Calculated properties

Formula; Space group; System; Functional; Remark; Result
vanadium disilicide; No. 139; -; DFT-r2SCAN; -; DOS near EF (about ±0.4 eV) 0.402 states/eV per atom
Mn3GaVSe8; R3m; neutral Se vacancy (next to 1 Ga and 3 Mn), 26-atom cell; DFT-PBEsol; doubtful; "DOS near EF (about ±0.4 eV) 0.540 states/eV per atom; spin polarisation of the electronic states near the Fermi level -17.31 %; total spin moment per cell 13.98 μB; largest on-site spin moment 2.773 μB"
MnFe2Co2; No. 156; Cr-on-Mn substitution (next to 6 Co and 6 Mn), 16.7% Cr doping; DFT-PBEsol; doubtful; "DOS near EF (about ±0.4 eV) 1.381 states/eV per atom; spin polarisation of the electronic states near the Fermi level 2.77 %; total spin moment per cell 8.765 μB; largest on-site spin moment 1.341 μB"
PdSnF6; No. 163; Bi-on-Pd substitution, 25% Bi doping; r2SCAN+SOC; doubtful: the average over energy may be far from the value at the Fermi level itself, and can even change the other way; DOS near EF (about ±0.4 eV) 0.490 states/eV per atom
Sr2Ca2Au; No. 12; -; HSE12s; -; DOS near EF (about ±0.4 eV) 0.856 states/eV per atom
SrMgAgAl2; No. 44; neutral missing Al atom (5-fold site), cell size N_atoms = 25; DFT-r2SCAN; -; DOS near EF (about ±0.4 eV) 0.486 states/eV per atom
TiW2NbSe8; No. 187; neutral missing W atom, cell size N_atoms = 36; DFT-HSE06; -; DOS near EF (about ±0.4 eV) 0.371 states/eV per atom
Ta2RuCo3; No. 194; neutral missing Co atom, cell size N_atoms = 36; DFT-PBEsol; -; "DOS near EF (about ±0.4 eV) 1.213 states/eV per atom; spin polarisation of the electronic states near the Fermi level -3.18 %; total spin moment per cell 4.101 μB; largest on-site spin moment 0.521 μB"
Ti2HfIr2CoAlGa; No. 24; -; DFT (LDA); -; DOS near EF (about ±0.4 eV) 0.774 states/eV per atom
TaW6Al; No. 123; neutral missing Al atom, cell size N_atoms = 32; HSE12s; -; DOS near EF (about ±0.4 eV) 0.561 states/eV per atom
Mg3Y3CuSi2; No. 189; neutral Mg antisite on the Si site, cell size N_atoms = 27; OFR2; -; DOS near EF (about ±0.4 eV) 0.441 states/eV per atom
HfPdIn2; P4/mmm; Zn substituting for In, 1 in 16; DFT-HSE06; -; DOS near EF (about ±0.4 eV) 0.336 states/eV per atom
La2CuZn4Ga3; No. 115; neutral missing Ga atom (5-fold site), cell size N_atoms = 30; DFT-r2SCAN; -; DOS near EF (about ±0.4 eV) 0.471 states/eV per atom
TiV5Pd2; No. 115; Mo-on-Ti substitution, 1/4 substitution; r2SCAN-L; -; DOS near EF (about ±0.4 eV) 1.266 states/eV per atom
Fe3Ni3Pt8In2; No. 42; -; DFT-PBEsol; -; "DOS near EF (about ±0.4 eV) 0.766 states/eV per atom; spin polarisation of the electronic states near the Fermi level -33.84 %; largest on-site spin moment 3.087 μB; ΔE_mix vs. Pmmm Fe3Pt4In and Pmmm Ni3Pt4In -44.46 meV atom⁻¹"
La2Au4Ga3Sb; No. 115; As-on-Sb substitution, 1/4 substitution; HSE12; -; DOS near EF (about ±0.4 eV) 0.377 states/eV per atom